r2SCAN on HSE06 geometries gives tin replacing hafnium adjacent to an interstitial lithium atom in monoclinic HfO₂ [P2₁/c, #14] (charge 0, spin 1/2, about C1 symmetry, nucleus: O with 3 Hf at 2.15 to 2.23 Å and 1 Sn at 2.17 Å, 2.17 Å from the atom with the most spin) (remark: this charge is never the stable one; in a test radical the isotropic part was over 25% off the all-electron value) a ¹⁷O isotropic hyperfine coupling constant of -58.9 MHz and an electron–nuclear dipolar coupling constant T for ¹⁷O (A∥ = A_iso + 2T) of -9.98 MHz.
DD-PBE0 on HSE06 geometries predicts that zinc replacing aluminum adjacent to zinc replacing aluminum in alpha-Al₂O₃ (charge 0, spin 1, about Ci symmetry, nucleus: O with 3 Al at 1.83 to 1.97 Å and 1 Zn at 2.10 Å, 2.61 Å from the atom with the most spin, mean of 2 alike) (remark: HSE06, which gave the structure, may spread the hole too far) has a ¹⁷O isotropic hyperfine coupling constant of -0.58 MHz, an electron–nuclear dipolar coupling constant T for ¹⁷O (A∥ = A_iso + 2T) of -2.03 MHz, a ¹⁷O C_Q of 2.00 MHz and a net unpaired spin inside the atomic Voronoi polyhedron of 0.019 electrons.